DFT results

DD-RSH-CAM gives Sc on Al's site in Al7BN8 (Cm) (an ordered alloy, on the 4b site with 4 N neighbours at a mean 1.90 Å) (remark: this charge state isn't settled) a distance between Sc and its nearest neighbor N in the +4 charge state of 1.99 Å, a Δr(Sc) from the lattice site, q = +4 of 1.10 Å, a distance between Sc and its nearest neighbor N in the +3 charge state of 1.98 Å and a Δr(Sc) from the lattice site, q = +3 of 0.94 Å.